Computed values

compound & symmetry & system & theory & remark & result \\
\hline
zinc-blende-type ZnO alloyed with Li and Ga at cation fractions of 25% and 25%, respectively & - & cell and ions relaxed to zero stress, single Zn24Li12Ga12O48 SQS cell & PBEsol & not checked against measurements & unit-cell edge length a 4.492 Å \\
Mo(110) surface with a 1/2 ML (2×1) oxygen overlayer in threefold sites & - & Cl atom (in Cl4Ta; bonded to Ta; one of 2 alike) of reacted TaCl5 (split into Cl4Ta (on Mo and O) and Cl (on Mo)), adsorbate coverage of 0.89 per nm² & RPBE ΔSCF on r2SCAN+rVV10 geometries & not checked against measurements; other products may be lower & ΔE_B(Cl 2p3/2) + Φ(adsorbate-free surface), relative to the average over 5 Cl bonded to Ta in gaseous TaCl5 -2.48 eV \\
B4 ZnO & - & Ru(Zn) defect, charge 0, spin 2, about Cs symmetry, nucleus: O with 3 Zn at 1.95 to 1.98 Å and 1 Ru at 2.08 Å, 2.08 Å from the atom with the most spin, mean of 2 alike & HSE06 & - & local p-channel spin population (PAW-sphere projection) 0.115 electrons \\
Ru-doped Σ5 (210)[001] symmetric tilt grain boundary of bcc W & - & in the boundary plane on an W site, 1 solute per 0.90 nm² & r²SCAN & this method missed its lab check & energy change on moving the solute from a substitutional site in bulk W to the segregation site -1.31 eV \\
ordered Ga0.125Al0.875N & Cm, no. 8 & B(Ga) defect, atomically ordered alloy & DD-RSH-CAM & - & minimum B–N interatomic distance in charge state +1 1.53 Å; off-center displacement of B (charge state +1) 0.51 Å \\
the aqueous cleavage of the Si-O bond of Si(OH)3-OGa(OH)2(H2O) (a cluster model of a silicate of Ga) by H3PO4 & - & 3 further explicit waters, etchant at 1 mol/L, associative path & ωB97M-V/SMD//B3LYP-D4 & this method missed its lab check; the metal has fewer neighbors than in many solids, so may react far more easily than its film; the metal may hold too few waters; forms with a further bridge, which can be much lower, were left out & ΔG‡ at 25 °C (maximum rise in G from the reactants or any prior minimum) 58.5 kJ mol⁻¹; log10 of the pseudo-first-order Eyring rate constant per bond in s⁻¹ at 25 °C and 1 mol/L etchant 2.5 \\
InP & F-43m & Al on In's site at the In core of the 90° Shockley partial, Burgers vector 1/6⟨112⟩, line along ⟨110⟩, glide plane (111), core structure: glide set, with the double-period reconstruction, one defect per 16.7 Å of line & HSE06 on r2SCAN geometries & the same calculation in r2SCAN missed its lab check in Si & binding energy to the dislocation (positive = attractive) at a Fermi level 0.82 eV above the VBM 0.19 eV; binding energy to the dislocation (positive = attractive) at a Fermi level 1.35 eV above the VBM 0.17 eV \\
lone Re ad-atom on Al(111) & - & adsorbed without reacting with the surface & RPBE & the same calculation in r2SCAN+rVV10 missed its lab check & adatom binding energy E_b, free-atom reference (positive = bound) 3.85 eV \\
self-supported h-BN sheet one atomic layer thick & - & recoil ejection of B from the surface, θ = 50° from the outward normal, φ random over open azimuths, highest atom B with 3 B-N surface bonds, E_R = 20.46 eV, 4.06 nm² cell, T = 0 K, one trajectory & r2SCAN molecular dynamics & - & spin moment inside the atomic spheres of the boron at 82.53 fs 0.40 μB \\
reaction Al(hfac)(CH3)* → Al(hfac)* + CH3* on Al/Cu-terminated θ-CuAl2(101) & - & hfac: hexafluoroacetylacetonate & rev-vdW-DF2 & - & d_TS(Al-C), breaking bond 2.70 Å; absolute value of the transition-state imaginary frequency, frozen slab 95 1/cm; q_ads(TS), net Bader charge -1.19 e; ΔE_ZPE‡ for the forward reaction -0.03 eV \\
gas-phase silylation Cu(dmap)2 + SiH2Cl2 → Cu(SiHCl2)(dmap) + Hdmap & - & Hdmap: 1-dimethylamino-2-propanol, dmap: 1-dimethylamino-2-propoxide & PBE0-D3(BJ)//ωB97X-D3(BJ) & not checked against measurements & ΔH_r(T = 298 K) 73.1 kJ mol⁻¹ \\
TiN(111) with 1 ML O in the next-layer N positions and H on one third of the O & - & band of the antisymmetric Ti-O stretch of OH bonded to three Ti (8 modes per cell), slab model with a cell area of 0.9 nm² & r2SCAN+rVV10 & such values missed their lab check in r2SCAN+rVV10; an idealized termination & intensity-weighted mean harmonic frequency 351 1/cm; harmonic frequency with H replaced by D 332 1/cm \\
m-HfO2 & - & Ca(Hf)-V(O) pair, O site with 3 Hf ligands, mean bond length 2.08 Å, net spin moment 1 μB when the charge is -1 and 0 μB when it is -2, metastable geometry at charge -2 & DD-r2SCAN & such values missed their lab check & vertical transition energy for radiative electron capture, initial charge state -1 0.19 eV; vertical absorption energy for exciting an electron from the defect at charge -2 to the conduction band 2.05 eV \\
Al3V & I4/mmm, no. 139 & N(i)-Vac(Al) pair, vacancy at the 2b Wyckoff position of Al, Strukturbericht D0_22 & PBEsol & not checked against measurements & relative formation energy of N (most stable site = 0) under extreme Al-rich conditions, at which a native defect forms at no energy cost 1.49 eV; relative formation energy of N (most stable site = 0) under extreme V-rich conditions, at which a native defect forms at no energy cost 0.18 eV; relative formation energy of N (most stable site = 0) at chemical potentials midway between the two limits 0.55 eV \\
gas-phase ligand-exchange reaction SnH2Cl2 + AlH3 → SnH3Cl + AlH2Cl & - & - & PW6B95-D3(BJ)//ωB97X-D3(BJ) & not checked against measurements; part of the path wasn't followed, so the barrier may be higher & enthalpy barrier at 298 K for the singlet channel relative to the free reactants -57.5 kJ mol⁻¹ \\
mixed H/Cl-terminated Ge(110), made from the one-H-per-top-Ge-atom surface by replacing 4.4 H per nm² with Cl & - & reaction H(surface) + HCl(g) → Cl(surface) + H2(g), in-plane supercell area: 1.36 nm2 & r2SCAN+rVV10 & this method missed its lab check on metals & mean reaction energy between zero coverage and this coverage -0.69 eV; average reaction energy from 2.2 per nm² to this coverage -0.66 eV \\
As dangling bond backed by one each of Al, Ga and In, with an S atom added, near the interface of Al2O3 on As-terminated In0.5Ga0.5As(001) & - & depth 0.8 Å in In0.5Ga0.5As from interface 2, between its lower As-terminated (001) face and Al2O3 & r²SCAN & one site in one model; the site was built around H, so may be tight; a lower structure may be missing; the passivant also bonds to other atoms; a nearby site is lower; a lower state of another sort isn't counted; not checked against measurements & E_b(S) at constant q = -1 (vs. free S atom, E_b > 0 means bound) 3.73 eV; E_b vs. free S atom (E_F = E_c of In0.5Ga0.5As, > 0 if bound) 3.73 eV \\
hexagonal La2O3 & P-3m1, no. 164 & Co(La) defect, charge +2, spin 3, about Cs symmetry, nucleus: La with 7 O at 2.32 to 2.77 Å, 3.38 Å from the atom with the most spin, mean of 2 alike & HSE06 & hardly checked against measurements for such a metal; a lower, rearranged state exists; the isotropic part lacks core polarization & A_iso(¹³⁹La) 5.32 MHz; anisotropic ¹³⁹La hyperfine coupling constant b (A∥ = a + 2b) 1.59 MHz \\
unpassivated GaAs(110) surface & - & etch step *GaCl + HCl(g) → *GaCl-Cl + H (on 1 As), where Cl is shared with Ga (HCl splitting its H-Cl bond; once the site has reacted with 1 HCl), lateral cell size: 1.35 nm² & r2SCAN+rVV10 & - & Δμ_⊥ per cell (initial surface → adsorbed products, outward positive) -0.03 e Å \\
4H-SiC & - & Ti(Si)-N(i) pair, 4H polytype, charge +2, spin 1/2, on the quasi-cubic site of Si, about Cs symmetry, nucleus: Ti with 5 C at 1.96 to 2.79 Å, 1 N at 2.15 Å and 2 Si at 2.64 Å, part of the defect, 2.15 Å from the atom with the most spin & DD-PBE0 on HSE06 geometries & not checked against measurements & C_Q(⁴⁷Ti) 58.3 MHz \\
AlH2(MeCp) adsorbed on Al-terminated D023-ZrAl3(110) & - & - & rev-vdW-DF2 & this method missed its lab check & ΔE_ads (negative for stable adsorption) -2.60 eV; E_f [reference phases: Al(s), CH4(g), H2(g)] 4.49 eV \\
NiSi2 & Fm-3m, no. 225 & random distribution of Cu on the Si sublattice, 4% of Si sites, equivalent to 2.9 per 100 total lattice sites & PBEsol & - & minimum interatomic distance r_min for Cu-Cu pairs 2.66 Å; d_min(Cu–Ni) 2.44 Å; d_min(Cu–Si) 2.51 Å; minimum interatomic distance r_min for Ni-Ni pairs 3.59 Å; d_min(Ni–Si) 2.23 Å; minimum interatomic distance r_min for Si-Si pairs 2.61 Å \\
a-In–Ga–Zn–O with cation ratio In:Ga:Zn = 1:3:2 & - & O atom (bonded to 1 In and 2 Ga; 3.78 Å from the defect) at an O vacancy (charge +2; the missing O was bonded to 1 In, 2 Ga and 1 Zn; nearest metals In at 2.1 Å, Zn at 2.3 Å, Ga at 2.4 Å, Ga at 2.4 Å and In at 2.8 Å) & r²SCAN & such values missed their lab check; a learned potential made the glass & NQCC C_Q for ¹⁷O 3.40 MHz; EFG asymmetry parameter η 0.68 \\
reaction SiHCl3* → SiCl3* + H* on Si-terminated Mo3Si(110) precovered with 3.7 PF3 per nm² & - & periodic surface cell of 1.35 square nanometres & rev-vdW-DF2 & this method missed its lab check on clean surfaces' barriers; it binds differently on the clean surface; the clean surface's value is doubtful & coverage-induced shift of the transition-state energy from its clean-surface value, both relative to the gas phase 0.37 eV \\
a-In–Ga–Zn–O with cation ratio In:Ga:Zn = 1:4:1 & - & Ga atom (bonded to 4 O; 3.80 Å from the defect) at an O vacancy holding one H (charge -1; as H on metal; the missing O was bonded to 1 In, 1 Ga and 1 Zn; nearest metals Ga at 1.7 Å, In at 2.0 Å, Zn at 2.2 Å, Ga at 3.2 Å and Ga at 3.7 Å) & r²SCAN & such values missed their lab check; a learned potential made the glass; metals trap two of the electrons, and in HSE06 such forms are almost never as stable as charge +1 & C_Q(⁷¹Ga) 14.2 MHz; EFG asymmetry parameter η 0.58 \\
amorphous Ga-Zn oxide (Ga:Zn = 5:1) & - & Ga atom (neighbours O at 1.79, 1.87 and 1.94 Å; nearest metal Ga at 3.01 Å; 1.7 Å from the defect) at an O vacancy (charge +1; the missing O was bonded to 3 Ga; nearest metals Ga at 1.5 Å, Ga at 1.7 Å, Ga at 3.0 Å, Ga at 3.2 Å and Ga at 3.6 Å) & HSE06 on r2SCAN geometries & a learned potential made the glass; this form is never the stable one in HSE06 & site-projected s spin magnetisation (PAW sphere) 0.042 electrons; l = 1 projected spin population in the atom's PAW augmentation sphere 0.068 electrons; on-site d spin population (PAW sphere) 0.018 electrons \\
ZnS & F-43m & in tension along [111], other stresses relaxed & r²SCAN & - & elastic strain energy per atom under a tensile strain of 13.8% 126.3 meV atom⁻¹; elastic strain energy per atom under a tensile strain of 15% 145.4 meV atom⁻¹; elastic strain energy per atom under a tensile strain of 17.5% 180.6 meV atom⁻¹ \\
SiO2(101) surface (α-cristobalite) bearing 4.9 OH/nm² as single silanols & - & reaction O-VCl3* + H2O → O-VCl2(OH)* + HCl (co-reactant's ligand exchange; following O-H* + VCl4 → O-VCl3* + HCl; the grafted V is bonded to one O and one OH of the surface), 1.63 nm² simulation cell & HSE06-D3(BJ)//r2SCAN+rVV10 with a CCSD(T) cluster correction & not checked against measurements & adsorption energy before reaction (negative if bound) -1.01 eV; reaction energy after desorption of the gaseous product, relative to the separated reactants 0.12 eV; reaction energy ΔE, separated reactants → adsorbed products (before desorption) -0.31 eV; product desorption energy 0.43 eV \\
RhSi & Pnma, no. 62 & self-supporting film (orientation (010), thickness 0.77 nm), 5-atomic-layer-thick film & PBEsol + non-self-consistent spin-orbit coupling on rescaled r2SCAN geometries & functionals differ widely on its moments & electronic density of states at the Fermi energy, N(E_F) 0.667 states/(eV atom) \\
NbAs & I41md, no. 109 & self-supporting film (orientation (001), thickness 2.95 nm), 20 atomic layers thick, inequivalent surfaces, Nb-terminated top covered by an ordered nitrogen overlayer at 8.3 atoms nm⁻² & PBEsol + non-self-consistent spin-orbit coupling on rescaled r2SCAN geometries & - & DOS at E_F per conductor atom 0.244 states/(eV atom) \\
the reaction Ru(chd)(CO)3* → Ru(chd)(CO)2* + CO* on Al-terminated RuAl(100) precovered with 1.2 chd per nm² & - & 1.61 nm² cell, chd: 1,3-cyclohexadiene & harmonic transition-state theory on RPBE//rev-vdW-DF2 & the saddle has no imaginary mode on a rigid slab; DFT didn't follow the whole path; may be too fast, as any rise to the separated fragments isn't counted; the reactant is unbound in this method, so this means little & log10(k_f/s⁻¹) at 200 °C -0.5; log10(k_f/s⁻¹) at 300 °C 1.7; log10(k_f/s⁻¹) at 400 °C 3.3 \\
the gas-phase silylation ReCl5 + SiH2Cl2 → Re(SiHCl2)Cl4 + HCl & - & - & PW6B95-D3(BJ)//ωB97X-D3(BJ) & not checked against measurements; strong spin-orbit coupling is left out; an atom bridges the metal and another atom in the product & ΔH_r(T = 298 K) 29.2 kJ mol⁻¹ \\